| Compound | Symmetry | System | Theory | Change in volume [%] |
|---|---|---|---|---|
| ordered Sc0.25Ga0.75N | No. 187 | under 3 GPa pressure | DFT (PBE) | -1.891 |
| PdReTe4 | P-3m1 | at 1.5 GPa | rev-vdW-DF2 | -2.642 |
| Li8O6Pt | No. 148 | under 10 GPa pressure | DFT (PBEsol) | -7.712 |
| AsBInN | No. 156 | under 1 GPa pressure | rev-vdW-DF2 | -1.967 |
| ordered Sn0.5Ge0.25Si0.25 | No. 115 | under 4.5 GPa pressure | DFT (PBEsol) | -6.528 |
| AlLa2O6Ru | No. 123 | under 6 GPa pressure | DFT (PBEsol) | -2.639 |
| ordered W0.5Mo0.5 | No. 166 | under 6 GPa pressure | DFT (PBEsol) | -2.093 |
| Ba2BiNbO6 | No. 123 | under 12 GPa pressure | DFT (PBE) | -8.226 |
| ordered Ga0.6Al0.4Sb | No. 160 | under 6 GPa pressure | DFT (PBE) | -9.658 |
| GeSi3C3Sn | P3m1 | at 4 GPa | rev-vdW-DF2 | -3.336 |
| K2NiF4-type MoO4Sr2 | - | under 4 GPa pressure | DFT (PBEsol) | -2.502 |
| In2NBr | R3m | at 1 GPa | DFT (PBEsol) | -3.277 |